Simulation summary

Compound; System; Theory; Remark; Standard free energy change ΔG° at 25 °C [kJ/mol]
aqueous conversion of [MoO(H2PO4)(OH)2(H2O)2] (distorted octahedral, doublet, ligand bound by 1 phosphoryl O, protonated at phosphoryl O ×2) to [MoO(H2PO4)(OH)2(H2O)] (square pyramidal, doublet, ligand bound by 1 phosphoryl O, protonated at phosphoryl O ×2); "balanced by liquid water; ligand, in any protonation state: phosphate"; ωB97M-V/SMD//B3LYP-D4 with no outer waters; not checked against measurements; 4.4
aqueous conversion of [Fe(C5H11NO2S)(OH)(H2O)4]²⁺ (octahedral, sextet, ligand bound by 1 carboxyl O, protonated at amine N) to [Fe(C5H10NO2S)(H2O)4]²⁺ (pentagonal bipyramidal, sextet, ligand bound by 1 amine N, 1 carboxyl O and 1 thioether S); "balanced by liquid water; ligand, in any protonation state: L-methioninate"; r2SCAN-D4/SMD//B3LYP-D4 with no outer waters; not checked against measurements; 21.7
aqueous conversion of [MoO(C6H4O2)(C6H5O2)2] (distorted octahedral, singlet, ligand bound by 4 phenolic O and 1 phenolic OH, protonated at coordinated phenolic O and phenolic O) to [MoO(C6H4O2)(C6H5O2)(C6H6O2)(OH)] (octahedral, singlet, ligand bound by 3 phenolic O and 1 phenolic OH, protonated at coordinated phenolic O and phenolic O ×2); "balanced by liquid water; ligand, in any protonation state: catecholate"; r2SCAN-D4/SMD//B3LYP-D4 with no outer waters; not checked against measurements; 30.3
aqueous conversion of [Ba(C2H6O7P2)(H2O)7] (tricapped trigonal prismatic, singlet, ligand bound by 2 phosphoryl O, protonated at alcohol O and phosphoryl O ×2) to [Ba(C2H6O7P2)(H2O)5] (dodecahedral, singlet, ligand bound by 1 alcohol OH and 2 phosphoryl O, protonated at coordinated alcohol O and phosphoryl O ×2); "balanced by liquid water; ligand, in any protonation state: 1-hydroxyethane-1,1-diphosphonate"; PBE0-D3(BJ)/SMD//B3LYP-D4 with no outer waters; not checked against measurements; -14.0
the aqueous conversion of [Ca(C2H5O7P2)(H2O)6]⁻ (distorted capped trigonal prismatic, singlet, ligand bound by 1 phosphoryl O, protonated at alcohol O and phosphoryl O) to [Ca(C2H5O7P2)(H2O)4]⁻ (octahedral, singlet, ligand bound by 2 phosphoryl O, protonated at alcohol O and phosphoryl O); "balanced by liquid water; ligand, in any protonation state: 1-hydroxyethane-1,1-diphosphonate"; PBE0-D3(BJ)/SMD//B3LYP-D4 with no outer waters; not checked against measurements; -23.1
the aqueous conversion of [Cr(C2H8NO)(OH)(H2O)4]³⁺ (octahedral, quartet, ligand bound by 1 alcohol OH, protonated at amine N and coordinated alcohol O) to [Cr(C2H7NO)(H2O)5]³⁺ (octahedral, quartet, ligand bound by 1 alcohol O, protonated at amine N); "balanced by liquid water; ligand, in any protonation state: ethanolamine"; LC-ωPBE-D3(BJ)/SMD//B3LYP-D4 with no outer waters; not checked against measurements; -0.6
aqueous conversion of [Ru(C2O4)(OH)(H2O)3]⁻ (octahedral, singlet, ligand bound by 2 carboxyl O) to [Ru(C2O4)(OH)(H2O)4]⁻ (octahedral, singlet, ligand bound by 1 carboxyl O); "balanced by liquid water; ligand, in any protonation state: oxalate"; PBE0-D3(BJ)/SMD//B3LYP-D4 with no outer waters; not checked against measurements; 28.8
aqueous conversion of [Y(SO4)2(H2O)7]⁻ (capped square antiprismatic, singlet, ligand bound by 2 sulfuryl O) to [Y(SO4)2(H2O)5]⁻ (capped trigonal prismatic, singlet, ligand bound by 2 sulfuryl O); "balanced by liquid water; ligand, in any protonation state: sulfate"; ωB97M-V/SMD//B3LYP-D4 with no outer waters; not checked against measurements; -10.9
the aqueous conversion of [Pb(C3H4N2)2(H2O)4]²⁺ (distorted pentagonal pyramidal, singlet, ligand bound by 2 ring N, protonated at ring N ×2) to [Pb(C3H4N2)2(H2O)2]²⁺ (seesaw, singlet, ligand bound by 2 ring N, protonated at ring N ×2); "balanced by liquid water; ligand, in any protonation state: pyrazole"; ωB97M-V/SMD//B3LYP-D4 with no outer waters; not checked against measurements; -10.7
the aqueous conversion of [Ba(C2H4NO2)(H2O)8]⁺ (capped square antiprismatic, singlet, ligand bound by 1 carboxyl O) to [Ba(C2H4NO2)(H2O)6]⁺ (capped trigonal prismatic, singlet, ligand bound by 1 carboxyl O); "balanced by liquid water; ligand, in any protonation state: glycinate"; ωB97M-V/SMD//B3LYP-D4 with no outer waters; not checked against measurements; -6.0